First-principles data

compound, space group, case, method, remark, result
amorphous Si3N4 bearing 4.3 NH2 groups and 4.3 NH groups per square nanometer, -, "C atom (in C4F5; bonded to 2 C and F; C-C 1.33 to 1.43 Å, C-F 1.37 Å) of reacted hexafluorobutadiene (split into C4F5 (on N) and F (on Si)), coverage 0.86 per nm²", r²SCAN ΔSCF on r²SCAN+rVV10 geometries, "not checked against measurements; one small patch, and a learned potential made the glass; the surface is metastable, as it has a lower form; other products may be lower", initial-state part of the C 1s shift (relative to C bonded to 2 C and F in gaseous C4F6) -1.45 eV
SiF3(OH)2⁻ (aq), -, "trigonal bipyramidal, singlet", B3LYP-D4/C-PCM with no outer waters, -, highest harmonic vibrational frequency 3818 cm-1
C5H4Et adsorbed on Ir(211), -, 1.09 nm² cell, rev-vdW-DF2, -, "electron work function at a surface coverage of 0.9 nm⁻² 4.61 eV; q_Bader per adsorbate (average, 0.9 nm⁻²) -0.12 e; electron work function at a surface coverage of 1.8 nm⁻² 3.91 eV; q_Bader per adsorbate (average, 1.8 nm⁻²) -0.20 e; electron work function at a surface coverage of 2.7 nm⁻² 3.68 eV; q_Bader per adsorbate (average, 2.7 nm⁻²) -0.22 e"
reaction Ru(EtCp)2* + H* → Ru(EtCp)* + EtCpH* on Ru(0001) precovered with 10.1 H per nm², -, "1.59 nm² cell, EtCpH: 1-ethylcyclopentadiene", harmonic transition-state theory on r²SCAN+rVV10//rev-vdW-DF2, "the same calculation in rev-vdW-DF2 missed its lab check on clean surfaces' barriers; the search may have missed a lower arrangement of the layer; the path may rise further; only an estimate, as no saddle converged; may be too fast, as any rise to the separated fragments isn't counted", "log10 of the forward rate constant in s⁻¹ at 200 °C, per site at unit coverages 1.2; log10 of the forward rate constant in s⁻¹ at 300 °C, per site at unit coverages 3.3; log10 of the forward rate constant in s⁻¹ at 400 °C, per site at unit coverages 4.7"
AlNi, Pm-3m, off-center O on the Al site, PBEsol + defect scattering theory, not checked against measurements, specific residual resistivity (dilute limit) 11.4 μΩ cm per at.%
α-cristobalite SiO2(101) with 4.9 single silanols per nm², -, "O atom (in Cl3H2HfO3Sn; bonded to H and Sn; accepting an H bond from O) of the adsorbed product of the step Sn-O-H* + HfCl4 → Sn-O-HfCl3* + HCl (earlier: SnCl4 binds at O-H and loses Cl as HCl, then H2O replaces the grafted group's Cl with OH, releasing HCl (three times)), coverage 0.61 per nm²", r²SCAN ΔSCF on r²SCAN+rVV10 geometries, not checked against measurements; the product may have lower forms, "oxygen 1s core-electron binding energy shift (ΔCEBE) from O bonded to 2 H in gaseous H2O -1.24 eV; O 1s initial-state shift vs. O bound to 2 H in H2O(g) 1.42 eV; O 1s BE shift due to final-state effects, referenced to O with 2 bonded H neighbors in H2O vapor -2.66 eV"
reaction CN* → C* + N* on Si-terminated PtSi(011) (axes b < a < c), -, -, optB88-vdW//rev-vdW-DF2, not checked against measurements; the surface itself rearranges, ΔEr (each adsorbed species calculated separately) 2.65 eV
Cu2O(100) with 5.6 bridging OH per nm² (a model of copper's native oxide), -, "reaction O-H* + HfCpCl3 → O-Hf(C5H5)Cl2* + HCl (HfCpCl3 = trichloro(cyclopentadienyl)hafnium), 1.43 nm² cell, gas at 10 Pa", transition-state theory on r²SCAN+rVV10, this method missed its lab check on sticking probabilities; includes a rearrangement of the surface, "log10 of the net rate per site in s⁻¹ at 150 °C, for this reaction in the absence of competing ones 4.1; log10 of the net rate per site in s⁻¹ at 250 °C, for this reaction in the absence of competing ones 4.1; log10 of the net rate per site in s⁻¹ at 350 °C, for this reaction in the absence of competing ones 3.8; log10 of the net rate per site in s⁻¹ at 450 °C, for this reaction in the absence of competing ones 3.3"